1. amorphous InGaZnO4 (cooled at 270 K/ps), O atom (bonded to 1 In, 1 Ga and 2 Zn; 3.86 Å from the defect) at interstitial H (charge -1; as H on metal; nearest metals Zn at 1.7 Å, In at 2.0 Å, Zn at 2.1 Å, Ga at 2.7 Å and Ga at 3.4 Å): LAK on r²SCAN geometries (remark: such values missed their lab check; a learned potential made the glass; usually not the lowest form at this charge) nuclear quadrupole coupling constant C_Q of ¹⁷O -2.05 MHz